Computed values

formula & space group & system & method & remark & result \\
\hline
Se vacancy with added Cl near the interface of amorphous HfO2 on monolayer WSe2 & - & 1.6 Å into the monolayer WSe2 from interface 1 & HSE06+D3(BJ) & one site in one model; its depth differs with its charge & spin-only total magnetic moment of the supercell, charge state -1 0.00 Bohr magnetons; d_min of the Cl atom (bond to Hf, q = -1) 2.418 Å; IAO partial charge on Cl (charge state -1) -0.45 e \\
Si-H bond oxidation by HO2⁻ in water (Si cluster model SiH(SiH3)F-H) & - & 3 further explicit waters, etchant at 1 mol/L, multistep oxidation & DLPNO-CCSD(T)/CBS//B3LYP-D4 plus ωB97M-V/SMD solvation & this method missed its lab check & Gibbs free energy change for forming the intermediate adduct from the separated reactants at 25 °C -27.3 kJ/mol; free energy of the second transition state (H–O bond forming, Si–H and O–O bonds breaking, hydrogen transfer) with respect to the isolated reactants at 25 °C 22.0 kJ/mol; free energy of the product complex with respect to the isolated reactants at 25 °C -466.4 kJ/mol \\
reaction AlH3(N(CH3)3)* → AlH2(N(CH3)3)* + H* on Al/Sc-terminated Al3Sc(111) precovered with 3.4 N(CH3)2 per nm² & - & 1.16 nm² cell & optB88-vdW//rev-vdW-DF2 & the same calculation in rev-vdW-DF2 missed its lab check on clean surfaces' barriers; the layer rearranges into a higher form than its reference, and a lower one may exist & transition-state energy referenced to the vapour-phase reactant -0.46 eV \\
gaseous AlCl2(iPr-amd) & - & name: dichloro(N,N'-diisopropylacetamidinato)aluminium & B2GP-PLYP-D3(BJ)//ωB97X-D3(BJ) & not checked against measurements; the ion is at best metastable; a dipole-bound anion wouldn't show in this basis & adiabatic electron affinity EA_ad -0.10 eV \\
amorphous In-Ga-Zn oxide (In:Ga:Zn = 3:2:1) & - & Ga atom (neighbours O at 1.84, 1.87, 1.87 and 1.92 Å; nearest metal In at 3.17 Å; 2.46 Å from the defect) at interstitial H (charge +1; as a hydroxyl; nearest metals Zn at 2.4 Å, Ga at 2.5 Å, Zn at 2.5 Å, In at 2.9 Å and In at 3.1 Å) & LAK on r2SCAN geometries & such values missed their lab check; a learned potential made the glass & nuclear quadrupole coupling constant C_Q of ⁷¹Ga 14.8 MHz; ηQ 0.49 \\
V_O–2F complex near the Al2O3/Al0.25Ga0.75N(0001) interface & - & 0.8 Å into the amorphous Al2O3 from interface 1, the Ga face, (0001), of Al0.25Ga0.75N against Al2O3 & HISS & one site in one model; a nearby site is lower; a lower state of another sort isn't counted; a lower structure may be missing; not checked against measurements & passivation energy referenced to molecular F2 (negative = exothermic, EF at mid-gap of Al0.25Ga0.75N) -8.00 eV; passivation reaction energy (negative if exothermic) from 2 HF, releasing H2 (Fermi level at mid-gap of Al0.25Ga0.75N) -1.92 eV \\
clean β-Si3N4(0001) slab & - & N atom (in C8H19N2Si; bonded to C and Si, and to Si of the surface; N-C 1.49 Å, N-Si 1.75 Å, N-surface Si 1.71 Å) of reacted SiH2(NHtBu)2 (split into C8H19N2Si (on N and Si), H (on Si) and 2 × H (on N)), coverage 0.67 per nm² & r2SCAN ΔSCF on r2SCAN+rVV10 geometries & its lab check passed, but had no case like this; the surface is metastable, as it has a lower form; other products may be lower & EB(N 1s) (adsorbate-free surface E_vac = 0, calibrated to one experimental line) 403.00 eV; XPS chemical shift of N 1s from the substrate component 0.36 eV; initial-state term of ΔEB(N 1s) relative to the substrate line 0.20 eV; N 1s final-state shift vs. the substrate line 0.16 eV \\
reaction Ni(tmeda)Cl2* → Ni(tmeda)Cl* + Cl* on Ni/Si-terminated NiSi(111) precovered with 2.6 H per nm² & - & 1.54 nm² cell, tmeda: tetramethylethylenediamine & rev-vdW-DF2 & this method missed its lab check on clean surfaces' barriers; any barrier to entering the layer is left out & transition-state energy referenced to the vapour-phase reactant -1.66 eV \\
amorphous indium-gallium oxide (1:2 In:Ga) & - & Ga atom (bonded to 4 O; 3.40 Å from the defect) at an O vacancy holding two H (charge 0; as two H on metals; the missing O was bonded to 2 In and 1 Ga; nearest metals Ga at 1.9 Å, Ga at 2.7 Å, In at 2.9 Å, Ga at 3.2 Å and In at 3.3 Å) & HSE06 on r2SCAN geometries & such values missed their lab check; a learned potential made the glass & nuclear quadrupole coupling constant C_Q of ⁷¹Ga 25.7 MHz \\
silicon nitride wet-etch step in which aqueous F⁻ with NH4⁺ breaks the Si-N bond of the model cluster Si(NH2)(OH)2-NHSiH3 & - & 3 further explicit waters, etchant at 1 mol/L, its parts already together, associative path & ωB97M-V/SMD//B3LYP-D4 & this method missed its lab check; probably overstates the barrier, as another protonated group would leave first; ωB97M-V's Si-N barriers are far below those from measured etch rates & Gibbs free energy of activation ΔG‡ at 25 °C for the greatest climb from the reactants or any previously reached minimum (whether or not on the path) 60.4 kJ/mol; lg(k/s⁻¹) per bond from Eyring theory at 25 °C and c(preassociated etchant) = 1 mol/L 2.2 \\
Mo(OH)Cl4 + H2O → Mo(OH)2Cl3 + HCl (gas-phase protonolysis) & - & - & CCSD(T)//ωB97X-D3(BJ) & the same calculation in ωB97M-V missed its lab check on transition metals' reaction enthalpies & enthalpy of reaction at 298 K -4.1 kJ/mol \\
Ge & Fd-3m & periodically ordered alloy containing 1 Pb_Ge per 16 Ge lattice sites, neutral Ge15Pb cell of symmetry F-43m, in shear on (111) along [11-2], other stresses relaxed & DFT (PBEsol) & - & true shear stress at a shear strain of 21% 3.74 GPa; true shear stress at a shear strain of 24.5% 3.77 GPa; true shear stress at a shear strain of 28% 3.70 GPa; true shear stress at a shear strain of 31.5% 3.62 GPa \\